Computed values

crystal  symmetry  system  functional  volume [Å³ per atom]
AlPt  P4/mmm  -  DFT-PBEsol  14
Pb2Cd3SeTe4  I4mm  under 3 GPa  SOGGA11  28